First-principles data

[DFT-r2SCAN] Nb6InBe2O11 (P-3m1): bulk modulus B_0 = 73 GPa
[r2SCAN+rVV10] Cs2GeCl4 (C2/m): bulk modulus B_0 = 15 GPa